Calculated properties

When Al3BN4 in Cm is calculated with DFT-PBE (remark: doubtful: the cell and its end members may not have kept one structure), the energy of mixing from AlN and BN in the P63mc structure is 231.8 meV/atom.